DFT results

ThSi2-type YSi2 (I41/amd), -0.5% biaxial strain in the (110) plane
functional: MN12-SX
density of states within about 0.2 eV of the Fermi level: 0.326 states/eV per atom